{"compound": "amorphous SiO2 with 4.1 OH per nm²", "system": "etch step (*O)2SiF2 + NH3(g) → (*O)SiF2(NH2) + *OH (NH3 breaking the Si-O back bond; once the site has reacted with 1 HF), at the Si that starts bonded to F at 1.57, F at 1.58, O at 1.59 and O at 1.61 Å, whose 1.59 Å bond breaks, 1.45 nm² cell", "method": "RPBE//r2SCAN+rVV10", "remark": "not checked against measurements; one patch of a glass that a learned potential made; one site of one small amorphous model; the surface is metastable, as it has a lower form", "reactant adsorption energy (negative if bound) [eV]": -0.34}
{"compound": "baddeleyite-type HfO₂", "system": "V_O–Si_Hf pair, ground-state structure at each charge state q", "method": "r2SCAN", "remark": "not checked against measurements", "relaxation volume for q = -1, EF at the VBM [Å^3]": 4.3, "relaxation volume in charge state -1 with the Fermi level at the conduction band minimum [Å^3]": 3.4}
{"compound": "amorphous InGaZnO4 with 6.9 OH per nm²", "system": "surface Ga atom (bonded to 5 O; 4.4 Å below the adsorbate-free surface's top heavy atom) beside reacted H2S (split into SH (on Zn) and H (on O)), coverage 0.86 per nm²", "method": "r2SCAN ΔSCF on r2SCAN+rVV10 geometries", "remark": "its lab check passed, but had no case like this; one small patch, and a learned potential made the glass; the surface is metastable, as it has a lower form; its calibration, in a metal, may not carry over; other products may be lower", "Ga 2p3/2 BE (vs. E_vac of the adsorbate-free surface, one-point calibration to experiment) [eV]": 1121.84}
{"compound": "the reaction CH2CCCCH* → CHCCCCH* + H* on Mo(110)", "method": "RPBE//rev-vdW-DF2", "activation energy (Ea) relative to the adsorbed reactant state [eV]": 0.69}
{"compound": "GaCl3 adsorbed on bare Si(100), with buckled dimers (p(2×2))", "system": "coverage 0.85 per nm², intact", "method": "RPBE-D3//r2SCAN+rVV10", "remark": "the same calculation in r2SCAN+rVV10 missed its lab check; partly dissociated, with a bond stretched by over 18%; counts from the monomer, though the vapour can be largely dimers; at best metastable, as a reacted form is lower in r2SCAN+rVV10", "adsorption energy, defined as E(adsorbate/surface) − E(surface) − E(free adsorbate) [eV]": -2.30}
{"compound": "(0001) face of bare ruthenium", "system": "ordered monolayer of the phosphonic acid C10H6F17O3P (R-PO(OH)2 → RPO3* + H2, R = 1H,1H,2H,2H-perfluorodecyl)", "method": "BEEF-vdW on rev-vdW-DF2 geometries", "remark": "not checked against measurements; a small difference, which magnifies errors", "ΔE per added molecule (2.27 → 2.65 molecules/nm², ΔE < 0 favorable) [eV]": -3.4, "ΔE per added molecule (2.65 → 3.17 molecules/nm², ΔE < 0 favorable) [eV]": -2.6}
{"compound": "O vacancy close to the Si(001)/Si₂N₂O interface", "system": "layer: amorphous Si₂N₂O, distance from interface 2: 2.8 Å, bonded atoms: 2 Si", "method": "TASK", "remark": "one site in one model; the same calculation in HSE06 missed its lab check", "effective Hubbard correlation energy U of the defect at charge +1 [eV]": -1.12}
{"compound": "sapphire (Al₂O₃)", "system": "point defect As_O", "method": "r2SCAN with HSE06 band edges", "remark": "this method missed its lab check on levels", "zero-phonon energy for hole capture at a centre of charge -1 [eV]": 4.83, "lattice reorganization energy λ (h⁺ capture, initial q = -1) [eV]": 1.16, "average vibrational quantum for hole capture by a center of charge -1 [meV]": 85, "Huang–Rhys factor (lower bound) for hole capture in the -1 charge state": 13.7, "crossing-point barrier for nonradiative multiphonon hole capture by the center in charge state -1 [eV]": 2.88, "full width at half maximum of the emission band at 300 K for hole capture at charge -1 [eV]": 0.77}